Computed values

Within M05-2X, Rb2PbI4 [#12] is found to have a calculated smallest direct gap of 5.892 eV.